Simulation summary

When the reaction cyclo[C(CHC)CCHCHCCH(O)]* → CCHCHCC(CHC)CHO* on Ru(10-15) is calculated with optB88-vdW//rev-vdW-DF2 (remark: the same calculation in rev-vdW-DF2 missed its lab check), the activation barrier relative to the adsorbed reactant is 1.09 eV.